First-principles data

Calculations on one H2O molecule in Y2Si2O7 glass (at one cell's bottleneck, in a ring of 3 Y, 3 Si and 6 O atoms, centred 1.67 Å from the nearest atom of the undisturbed glass, closest contact H to O 1.72 Å) with transition-state theory on r2SCAN+rVV10 (remark: not checked against measurements; a learned potential made the glass; may hold only below about 10^-6 Pa; for the intact gas, which may also react with the glass; a lower path may be missing; uncertain by an order of magnitude or more; a real film may be far more permeable) yield a common logarithm of that cell's permeation coefficient in mol/(m s Pa) for a dilute gas at 25 °C of -38.4.